Calculated properties

Calculations on an O atom (bonded to 3 Ga; 2.69 Å from the defect) at an O vacancy (charge +2; the missing O was bonded to 4 Ga; nearest metals Ga at 2.1 Å, Ga at 2.2 Å, Ga at 2.3 Å, Ga at 2.4 Å and Ga at 3.3 Å) in Ga2O3 with an amorphous structure with LAK on r2SCAN geometries (remark: such values missed their lab check; a learned potential made the glass) yield a ¹⁷O quadrupole coupling constant (C_Q) of 6.15 MHz.
Calculations on molybdenum substituting for gallium (MoGa) in hexagonal GaN (in the q = +3 charge state) with r²SCAN yield a Mo displacement from the ideal lattice site of 0.03 Å.